First-principles data

[SOGGA] SrGaSiH (P3m1), +2.4% (10-10) biaxial strain, out-of-plane dimension fixed (remark: doubtful: the differences between the cells may be largely numerical noise or rounding; without LO-TO splitting): highest optical phonon frequency at Γ = 1083 1/cm
[PBEsol] NbSeTe, isolated sheet, in the MoSeTe lattice (remark: doubtful): work function Φ = 4.80 eV
[r2SCAN] Ca6W2N6O (R-3), pressurized to 3 GPa: hole conductivity effective mass (directional harmonic mean) = 0.954 m_e, median energy of optical excitations = 5.622 eV
[r2SCAN] ZrNi4Sb (F-43m), +2.4% biaxial strain parallel to (001): near-Fermi-level density of states (DOS, window half-width ≈ 0.2 eV) = 0.330 states/eV per atom, spin polarisation of the electronic states near the Fermi level = -66.20 %, highest spin moment of any atom = 0.324 μB
[r2SCAN] VRh8 (I4/mmm): lattice parameter a = 8.050 Å, unit cell dimension c = 3.779 Å, ρ = 11.86 g/cm3, mean nearest-neighbour distance = 2.633 Å, shortest center-to-vertex distance in the V coordination polyhedron = 2.639 Å, longest V bond length in the first coordination shell = 2.658 Å
[SevenNet-0 (machine-learned potential)] Na2AgCl (Cmcm): Voigt–Reuss–Hill shear modulus = 9.79 GPa, Young's modulus (Voigt–Reuss–Hill average) = 24.69 GPa, ν_VRH = 0.260, speed of sound (longitudinal, polycrystalline) = 3.174 km s⁻¹, v_t (polycrystal) = 1.807 km s⁻¹, Debye temperature Θ_D from the average sound velocity = 201.3 K
[LAK] Hf5VC6 (C2/m): near-Fermi-level density of states (DOS, window half-width ≈ 0.4 eV) = 0.244 states/eV per atom
[PBEsol] Al4SiC4 (P63mc), +1% uniaxial strain along [0001]: total energy per atom referenced to zero strain = 1.259 meV per atom, axial stress under uniaxial loading (tensile positive) = 3.634 GPa
[PBEsol] Cd3ZnTe2Se2 (P1): calculated energy gap = 0.61 eV
[LDA] RaPtCl6 (R-3m): calculated lowest direct band-gap energy E_dir = 1.437 eV
[r2SCAN] Hf3Mn2Ag (P4/mmm), pressurized to 15 GPa: reflectivity R(λ = 589 nm) = 50.18 %, refractive index n (λ = 589 nm) = 3.658
[LDA] Co3Ni (P-6m2), -0.5% biaxial strain in the (0001) plane: net magnetization = 1.29 μB per atom